α-quartz SiO2 (P3221), F on O's site next to a vacancy of Si, charge 0, spin 1/2, about C1 symmetry, nucleus: F with 1 Si at 1.58 Å, part of the defect, 3.15 Å from the atom with the most spin by PBEsol on HSE06 geometries => net spin on the atom (in its Voronoi cell) -0.001 electrons
low-density amorphous InGaZnO4 (5.24 g/cm³), O atom (bonded to 2 Ga and 2 Zn; 2.84 Å from the defect) at an O vacancy holding one H (charge +1; as H on metal; the missing O was bonded to 2 Ga and 1 Zn; nearest metals Ga at 1.8 Å, Zn at 2.0 Å, Ga at 2.7 Å, Zn at 3.1 Å and Zn at 3.6 Å) by HSE06 on r2SCAN geometries (remark: such values missed their lab check; a learned potential made the glass) => quadrupole coupling C_Q of ¹⁷O 2.49 MHz
a-HfO2 (6.7 OH/nm²), reaction O-H* + Hf(NMe2)4 → O-Hf(NMe2)3* + HNMe2 (Hf(NMe2)4 = tetrakis(dimethylamido)hafnium) at a full inhibitor layer of ethanethiol (bound by EtSH + OH* → C2H5S* + H2O; 3.3 per nm²), less one molecule per cell,, 1.19 nm² cell by rev-vdW-DF2//r2SCAN+rVV10 (remark: not checked against measurements; an unconfirmed saddle; one patch of a glass that a learned potential made) => transition-state energy (relative to the separated reactants) -1.19 eV, shift of the transition-state energy by the inhibitor (inhibited less uninhibited surface, each at its best site) 0.48 eV
bare Mo(110), bis(tert-butylimido)bis(dimethylamido)molybdenum adsorbed on a full inhibitor layer of acetylacetone (enol) (bound by Hacac → C5H7O2* + ½ H2; 3.3 per nm²), 1.54 nm² cell by r2SCAN+rVV10 => shortest distance from the molecule's H to an inhibitor's H 2.24 Å, height of the precursor's Mo above the undisturbed layer's top heavy atom 3.9 Å, net Bader charge of the adsorbed molecule 0.00 e
hexafluoroacetylacetone (enol) adsorbed on hydroxylated monoclinic ZrO2(-111), with 4.5 bridging OH per nm², coverage 0.75 per nm², reacted: split into C5HO2F6 (on Zr) and H (on O), 1 O-H bond opened by rev-vdW-DF2//r2SCAN+rVV10 (remark: not checked against measurements; other products may be lower) => reactive adsorption energy from the gas (negative if exothermic) -1.67 eV
diamond cubic Si (Fd-3m), Mn on Si's site, charge +1, spin 1, about Td symmetry, nucleus: Mn with 4 Si at 2.48 to 2.49 Å, part of the defect and with the most spin by HSE (remark: transition-metal guests' couplings missed their lab check; may be spin-contaminated; the orbital term is left out, and may be large) => principal ⁵⁵Mn hyperfine value (smallest in size) -44.3 MHz, principal ⁵⁵Mn hyperfine value (middle in size) -44.3 MHz, principal ⁵⁵Mn hyperfine value (largest in size) -44.3 MHz, core-polarization part of the isotropic ⁵⁵Mn hyperfine coupling -504 MHz
Si(nPr)Cl3 adsorbed on amorphous Al2O3 with 7.2 OH per nm², coverage 0.90 per nm², intact by HSE06-D3//r2SCAN+rVV10 (remark: not checked against measurements; one small patch, and a learned potential made the glass; the surface is metastable, as it has a lower form; at best metastable, as a reacted form is lower in r2SCAN+rVV10; a bond of the surface opens) => adsorption energy (negative if bound) -1.09 eV
Zn(C2H5)Cl* → Zn(C2H5)* + Cl* on Ru(0001) by harmonic transition-state theory on optB88-vdW//rev-vdW-DF2 (remark: the same calculation in rev-vdW-DF2 missed its lab check on barriers; no saddle, as the path falls straight to the products; a reactant or product has no intact minimum) => log10 of the backward rate constant in s⁻¹ (300 °C, per site at unit coverages) 4.0